Computed values

## the gas-phase dissociative ionization e⁻ + SiH(CF3) → SiH⁺ + CF3 + 2 e⁻
PBE0-D3(BJ)//ωB97X-D3(BJ) results
remark: not checked against measurements
thermochemical onset at 0 K: 10.92 eV

## dipolar dissociation (DD) channel e⁻ + SeO(OH)₂ → [OH]⁻ + [SeO(OH)]⁺ + e⁻ (gas phase)
B2GP-PLYP-D3(BJ)//ωB97X-D3(BJ) results
remark: not checked against measurements
thermochemical onset at 0 K: 10.00 eV